DFT results

We ran AM05 on MgGeS3 (Pnma) and found that its me* is 0.45 m_0.

When cubic CaSiO3 perovskite (Pm-3m) is calculated with TPSS, the me* is 0.40 m_0.

We ran LDA (VWN) on ScSe₄Tl₂Y (P2/m, No. 10) (remark: doubtful) and found that its me* is 1.05 m_0.

We ran mBJ on Ga2Al3N5 (Imm2) (+6.75% shear strain between [001] and [100]) and found that its me* is 0.30 m_0.

We ran r2SCAN on AsFO (Cc, No. 9) (+3% equibiaxial strain in (100)) and found that its me* is 0.89 m_0.

When CaNbO₆RaSc (F4̄3m, No. 216) is calculated with MVS (remark: doubtful), the me* is 0.67 m_0.

When InBiNb2O8 (I-4) is calculated with PBEsol, the me* is 0.98 m_0.

When AlGaSe₃ (Cmc2₁, No. 36) is calculated with GLLB-SC, the me* is 0.21 m_0.

When SiBr3At (Pmn21) is calculated with HSE06+D3, the me* is 0.70 m_0.

We ran optB86b-vdW+U on CdLi₂Se₄Si (I4̄2m, No. 121) and found that its me* is 0.19 m_0.

We ran rVV10 on C₂H₆N₄Se₂ (P2₁/c, No. 14) (+1% equibiaxial strain in (001)) and found that its me* is 2.87 m_0.

When LiZrNO (Pmmn) is calculated with r2SCAN, the me* is 0.72 m_0.

We ran PBEsol on Al₆N₅P (R3, No. 146) and found that its me* is 0.27 m_0.

When SnS2 (R-3m) is calculated with rev-vdW-DF2, the me* is 0.43 m_0.

We ran HSE06 on Al₃GaIn₆P₁₀ (Pm, No. 6) (-4.5% equibiaxial strain in (100)) and found that its me* is 0.37 m_0.

When C₂INO (P1̄, No. 2) is calculated with rev-vdW-DF2, the me* is 2.01 m_0.